a shorted capacitor of wurtzite Ga0.67Sc0.33N (0001) between Si-ended NiSi2(111) electrodes, 8 cation planes thick, ordered alloy with zigzag chains of the rarer cation, fluorite-type NiSi2 strained to fit the film, abrupt single-domain model, at the interface that the polarization points toward; r2SCAN+rVV10 (remark: not checked against measurements); N_contacts/A for Sc(film)–Ni(electrode): 1.2 per nm²; minimum distance between Sc in the film and Ni in the electrode: 2.89 Å; average Sc(film)–Ni(electrode) contact distance: 2.89 Å